CaS<sub>2</sub>C<sub>2</sub>O<sub>6</sub>F<sub>6</sub> (space group R-3, #148), 2D form, 2L by SevenNet-0+D3(BJ) (machine-learned potential) => cleavage energy E<sub>cl</sub> 0.1 J/m2
MgHfNi4 (space group F-43m), neutral Hf-on-Mg antisite, 24-atom cell by r²SCAN+rVV10 => density of states within about 0.4 eV of the Fermi energy 0.719 states/eV per atom
(11-20)-oriented Ga<sub>4</sub>N<sub>3</sub>P surface (space group R3m, #160), 8.3 Å thick by r²SCAN+SOC (remark: doubtful: it includes the strain energy of another functional's geometry) => surface formation energy 0.9 J/m2
ordered Sc<sub>2</sub>Se<sub>1.5</sub>Te<sub>1.5</sub> (space group C2/m, #12) by r²SCAN+D3(BJ) => harmonic mean of the directional hole effective masses 0.333 mₑ
Ga4AlN4P (space group Imm2) by r2SCAN => lattice parameter along the a axis 3.312 angstrom, unit-cell parameter b 3.321 angstrom, c-axis length 23.22 angstrom
Sr6Sn2O (space group P21/c), neutral Sn vacancy, 36-atom cell, from the pure elements by MACE-MPA-0+D3(BJ) (machine-learned potential) => energy of formation 3.5 eV
Ba<sub>4</sub>PI<sub>5</sub> (space group C2/m, #12) by PET-OMAD-S (machine-learned potential) => Voigt–Reuss–Hill shear modulus 7.43 GPa, Young's modulus (Voigt–Reuss–Hill average) 18.78 GPa, VRH Poisson's ratio 0.263, speed of sound (longitudinal, polycrystalline) 2.299 km s⁻¹, transverse elastic wave velocity in the polycrystal 1.303 km s⁻¹, Debye temperature from elastic constants 120.3 K
Al<sub>5</sub>Zn<sub>3</sub>Sr<sub>2</sub> (space group P-4m2, #115) by r2SCAN => lattice parameter along the a axis 4.339 angstrom, c-axis length 11.16 angstrom